Simulation summary

| formula | space group | theory | result |
|---|---|---|---|
| Ta2MoW5 | P-4m2, No. 115 | r2SCAN | ρ_calc 17.57 g/cm³; mean nearest-neighbor separation 2.762 angstrom; lattice parameter along the a axis 4.518 angstrom; cell parameter along the c axis 6.375 angstrom; average Mo-site bond length (8 nearest neighbors) 2.763 angstrom |
| MnW3V8 | P-4m2 | r2SCAN | ρ_calc 10.04 g/cm³; mean nearest-neighbor separation 2.578 angstrom; lattice parameter along the a axis 4.901 angstrom; cell parameter along the c axis 6.980 angstrom; W–neighbour distance averaged over the 16 closest atoms 2.913 angstrom; Mn–neighbour distance averaged over the 16 closest atoms 2.912 angstrom |
| LuAuF6 | R-3, No. 148 | PBEsol | ρ_calc 5.658 g/cm³; mean nearest-neighbor separation 2.108 angstrom; average Lu-site bond length (6 nearest neighbors) 2.108 angstrom |
| Si2Ge3 | R3m, No. 160 | r2SCAN | ρ_calc 4.211 g/cm³; mean nearest-neighbor separation 2.398 angstrom; lattice parameter along the a axis 3.941 angstrom; cell parameter along the c axis 48.22 angstrom; average Si-site bond length (4 nearest neighbors) 2.401 angstrom |
| TaAlRu4 | F-43m | r2SCAN | ρ_calc 11.26 g/cm³; mean nearest-neighbor separation 2.651 angstrom; lattice parameter along the a axis 7.121 angstrom; average Ru-site bond length (6 nearest neighbors) 2.518 angstrom |
| RbLiZnS2 | C2/c, No. 15 | r2SCAN | ρ_calc 3.301 g/cm³; mean nearest-neighbor separation 2.582 angstrom; lattice parameter along the a axis 7.533 angstrom; b lattice parameter 11.18 angstrom; cell parameter along the c axis 6.327 angstrom; β angle of the conventional unit cell 123.1 degrees |
| Ca3Se2Te | P-3m1, No. 164 | r2SCAN | ρ_calc 3.972 g/cm³; mean nearest-neighbor separation 3.024 angstrom; lattice parameter along the a axis 4.304 angstrom; cell parameter along the c axis 10.57 angstrom; average Ca-site bond length (6 nearest neighbors) 3.048 angstrom |
| Zn2Ga2Sn2Sb5P | C2, No. 5 | r2SCAN | ρ_calc 5.455 g/cm³; mean nearest-neighbor separation 2.586 angstrom; lattice parameter along the a axis 6.177 angstrom; b lattice parameter 18.31 angstrom; cell parameter along the c axis 6.175 angstrom; β angle of the conventional unit cell 90.21 degrees |